Computed values

- monocalcium silicate in #74, (1 3 0) surface: DFT (r2SCAN) surface energy per unit area 1.01 J/m²
- Pb3Bi(PO4)3 in #9, (1 1 -1) surface: DFT (r2SCAN) surface energy per unit area 0.57 J/m²